Computed values

Task: estimate the PBE result for LaYO3 in P3m1 (-1.5% uniaxial strain along [1-100]).
Answer: mean atomic volume 15.3 Å³ per atom

Task: estimate the PBE result for Mg5ZnO6 in P2/m (uniaxial strain ε = -3.6% along [001]).
Answer: strain energy Es 12.31 meV/atom and uniaxial normal stress (compression negative) -10.97 GPa